First-principles data

Task: estimate the PBE result for Ta2CN (#187) (uniaxially strained by +2.4% along [0001], zero transverse strain).
Answer: lowest optical phonon frequency at Γ (imaginary shown as negative) 119.6 cm-1

Task: estimate the MEAM (force field) result for MnFe (#123) (uniaxially strained by +2.4% along [001]).
Answer: lowest optical phonon frequency at Γ (imaginary shown as negative) 130.9 cm-1

Q: What does PBEsol give for FePb2TaO6 (#225) (remark: not the ground state)?
A: The lowest optical phonon frequency at Γ (imaginary shown as negative) is -101.6 cm-1.

Q: What does r²SCAN give for MoSiC2 (#156) ((10-10)-plane biaxial strain: +3%)?
A: The lowest optical phonon frequency at Γ (imaginary shown as negative) is 166.5 cm-1.

Task: estimate the PET-OMat-S+D3(BJ) (machine-learned potential) result for ordered Cd0.25Hg0.75I2 (#111).
Answer: lowest optical phonon frequency at Γ (imaginary shown as negative) 15.94 cm-1

Q: What does LDA give for CaF2-type PtAl2?
A: The lowest optical phonon frequency at Γ (imaginary shown as negative) is 244.9 cm-1.

Q: What does LDA give for ordered Ge0.5Si0.5O2 (#65)?
A: The lowest optical phonon frequency at Γ (imaginary shown as negative) is 182.8 cm-1, the mean electronic dielectric constant ε∞ is 3.810 and the long-wavelength refractive index n∞ averaged over polarisation directions is 1.952.

Task: estimate the PET-MAD-S 1.6 (machine-learned potential) result for ordered Ta0.25Nb0.75W (#65).
Answer: lowest optical phonon frequency at Γ (imaginary shown as negative) 33.46 cm-1

Task: estimate the PBE result for Ta2Cu (#123).
Answer: lowest optical phonon frequency at Γ (imaginary shown as negative) 51.31 cm-1

Q: What does SevenNet-l3i5 (machine-learned potential) give for Bi2TiAlO6 (Fm-3m)?
A: The lowest optical phonon frequency at Γ (imaginary shown as negative) is -182.1 cm-1.

Q: What does PBEsol give for InGaAs2 (P3m1)?
A: The lowest optical phonon frequency at Γ (imaginary shown as negative) is 42.96 cm-1.

Task: estimate the PBEsol result for ordered Cd0.5Hg0.5S0.5Se0.5 (#160).
Answer: lowest optical phonon frequency at Γ (imaginary shown as negative) 28.59 cm-1

Task: estimate the PBE result for ordered Hf0.5Zr0.5O2 (#115) ((001)-plane biaxial strain: +1%).
Answer: lowest optical phonon frequency at Γ (imaginary shown as negative) -25.60 cm-1 and mean electronic dielectric constant ε∞ 5.274

Task: estimate the PBEsol result for hcp Zn (#194) (uniaxially strained by -1% along [0001]).
Answer: lowest optical phonon frequency at Γ (imaginary shown as negative) 79.56 cm-1

Task: estimate the EAM (force field) result for Mg2Pb (#225) (uniaxially strained by +3% along [001]).
Answer: lowest optical phonon frequency at Γ (imaginary shown as negative) 152.8 cm-1

Q: What does PBE give for zincblende InN (uniaxially strained by +3% along [110])?
A: The lowest optical phonon frequency at Γ (imaginary shown as negative) is 418.7 cm-1.

Q: What does PET-OMat-S (machine-learned potential) give for W2PtNi (#47)?
A: The lowest optical phonon frequency at Γ (imaginary shown as negative) is 76.13 cm-1.

Q: What does PBEsol give for a two-dimensional (2D) nanosheet of BSb (under an in-plane biaxial strain of -1%)?
A: The lowest optical phonon frequency at Γ (imaginary shown as negative) is 95.18 cm-1.

Task: estimate the LDA result for a two-dimensional (2D) nanosheet of ZrNBr (under an in-plane biaxial strain of -2%).
Answer: lowest optical phonon frequency at Γ (imaginary shown as negative) 37.21 cm-1

Task: estimate the PET-OMat-S+D3(BJ) (machine-learned potential) result for InGa3S4 (P3m1).
Answer: lowest optical phonon frequency at Γ (imaginary shown as negative) 23.23 cm-1

Q: What does PBEsol give for YSc2In2N5 (#44) ((001)-plane biaxial strain: -0.8%)?
A: The lowest optical phonon frequency at Γ (imaginary shown as negative) is 102.1 cm-1.

Task: estimate the CHGNet 0.3.0+D3(BJ) (machine-learned potential) result for cubic CsPbF3 (Pm-3m) (-0.5% uniaxial strain along [001]).
Answer: lowest optical phonon frequency at Γ (imaginary shown as negative) 16.58 cm-1

Task: estimate the PBE result for AlAs ((001)-plane biaxial strain: +1%).
Answer: lowest optical phonon frequency at Γ (imaginary shown as negative) 340.8 cm-1

Task: estimate the CHGNet 0.3.0 (machine-learned potential) result for SrInCrO4 (#107) (remark: not the ground state).
Answer: lowest optical phonon frequency at Γ (imaginary shown as negative) -197.2 cm-1

Task: estimate the PBEsol result for ordered Cs0.5K0.5Cl (#166) ((0001)-plane biaxial strain: +0.5%).
Answer: lowest optical phonon frequency at Γ (imaginary shown as negative) 68.54 cm-1, mean electronic dielectric constant ε∞ 2.466, long-wavelength refractive index n∞ averaged over polarisation directions 1.571 and optical anisotropy Δn (ne − no) 0.006

Task: estimate the GFN1-xTB (tight binding) result for ordered NbS1.5Se0.5 (#156).
Answer: lowest optical phonon frequency at Γ (imaginary shown as negative) -47.50 cm-1

Task: estimate the MACE-MPA-0+D3(BJ) (machine-learned potential) result for β-GaS (biaxially strained by -2.25% in the (0001) plane, cell otherwise fixed).
Answer: lowest optical phonon frequency at Γ (imaginary shown as negative) 24.37 cm-1

Q: What does optB88-vdW give for IrCuAl6 (#187)?
A: The lowest optical phonon frequency at Γ (imaginary shown as negative) is -68.02 cm-1.

Task: estimate the SevenNet-l3i5 (machine-learned potential) result for ordered Al0.25In0.5Ga0.25As (#111) (uniaxially strained by +0.8% along [001]).
Answer: lowest optical phonon frequency at Γ (imaginary shown as negative) 54.08 cm-1

In experiments on unstrained TiO2 (anatase, I41/amd), the refractive index is 2.6 (at 589 nm, natural mineral). In experiments on unstrained TiO2 (rutile, P42/mnm), the electronic permittivity is 7.37 (weighted mean over directions) and the size of the birefringence is 0.287 (visible).
Task: estimate the PBEsol result for TiO2 (Fd-3m) (+1.2% biaxial strain in the (001) plane).
Answer: lowest optical phonon frequency at Γ (imaginary shown as negative) 43.13 cm-1, mean electronic dielectric constant ε∞ 3.233, long-wavelength refractive index n∞ averaged over polarisation directions 1.798 and optical anisotropy Δn (ne − no) -0.031

Task: estimate the GFN1-xTB (tight binding) result for InGa2P3 (C222).
Answer: lowest optical phonon frequency at Γ (imaginary shown as negative) 66.71 cm-1

Task: estimate the PBE+D3(BJ) result for ZrPtS4 (P2/m) (on the lattice of TiPtS4).
Answer: lowest optical phonon frequency at Γ (imaginary shown as negative) -122.9 cm-1